Computed values

optB88-vdW on rev-vdW-DF2 geometries run on clean monoclinic HfO₂(-111), ordered monolayer of the sulfonic acid C4H10O3S (R-SO3H → RSO3* + H*, R = butyl, H* on a surface anion), 2.29 molecules/nm², 1 per cell (remark: this kind of calculation missed its lab check; such changes were mostly too negative) finished: WF shift vs. uncoated substrate (flat-band vacuum-level step) = -1.64 eV